Simulation summary

Task: estimate the DFT-r2SCAN result for Ca2GaNbN4 [I-4].
Answer: compression modulus 97 GPa

Task: estimate the r²SCAN+rVV10 result for AgAs3 [I-42d].
Answer: compression modulus 64 GPa

Task: estimate the DFT-r2SCAN result for GaZnNi3MnBaGeAs [P4/nmm].
Answer: compression modulus 76 GPa

Measurements on V2O3 (R-3c) find a bulk modulus of 173.5 GPa.
Task: estimate the DFT-r2SCAN result for karelianite (V2O3).
Answer: compression modulus 201 GPa